* a single Al adatom on Ag(110): transition-state theory on PBEsol with r2SCAN+rVV10's prefactor (remark: the same calculation in r2SCAN+rVV10 missed its lab check on barriers) rate per path of hopping in the second easiest direction (25 °C) 2.7e-05 s⁻¹, rate per path of hopping in the second easiest direction (100 °C) 0.077 s⁻¹, rate per path of hopping in the second easiest direction (250 °C) 670 s⁻¹, rate per path of hopping in the second easiest direction (400 °C) 100000 s⁻¹
* individual Rh adatom on top of the second pseudomorphic Rh layer on Cu(111): transition-state theory on r2SCAN+rVV10 (remark: not checked against measurements; a lower route may have been missed; the adatom is partly embedded, or the surface buckles under it; probably depends on the cell's size; the slab's magnetism may be an artefact; the added element's arrangement is assumed; the prefactor is assumed, and may be tenfold off) rate per path of hopping in the second easiest direction (25 °C) 6.7e+06 s⁻¹, rate per path of hopping in the second easiest direction (100 °C) 1.3e+08 s⁻¹, rate per path of hopping in the second easiest direction (250 °C) 4.3e+09 s⁻¹, rate per path of hopping in the second easiest direction (400 °C) 3.2e+10 s⁻¹
* isolated Os atom on pristine Pnma-NiSi(010) (b < a, c): transition-state theory on r2SCAN+rVV10 (remark: this method missed its lab check on barriers; probably depends on the cell's size; the thin slab distorts; the surface is metastable, as it has a lower form) rate per path of hopping in the second easiest direction (25 °C) 1.1e-29 s⁻¹, rate per path of hopping in the second easiest direction (100 °C) 2.6e-21 s⁻¹, rate per path of hopping in the second easiest direction (250 °C) 9.1e-12 s⁻¹, rate per path of hopping in the second easiest direction (400 °C) 1.8e-06 s⁻¹